tetragonal ordered Ga₀.₅Al₀.₅N (space group P4/mmm) by PBEsol => mean atomic volume 8.9 Å³ per atom
trigonal TaW₂ (space group P3̄m1) by PBE => mean atomic volume 16.7 Å³ per atom